Calculated properties

formula, case, theory, result
AlF2(H2O)-OAl(OH)2(H2O) cluster model of Al2O3 at the first transition state of aluminum–oxygen bond scission by HF2⁻ in water, "3 further explicit waters, etchant at 1 mol/L, a path on which the metal first binds the new group; at this point: Al-F forms", ωB97M-V/SMD//B3LYP-D4, Al-O Wiberg bond order (bond to the leaving group) 0.41; intrinsic atomic orbital charge on the central Al 1.55 e; intrinsic atomic orbital charge on the leaving O -0.91 e; Al-F Wiberg bond order (forming bond) 0.09
transition state in the aqueous cleavage of the Al-O bond of Al(OH)2(H2O)-OAl(OH)2(H2O) (a cluster model of Al2O3) by OH⁻, "3 further explicit waters, etchant at 1 mol/L, hydrolysis; at this point: Al-O breaks", ωB97M-V/SMD//B3LYP-D4, Al-O Wiberg bond order (bond to the leaving group) 0.13; intrinsic atomic orbital charge on the central Al 1.50 e; intrinsic atomic orbital charge on the leaving O -0.93 e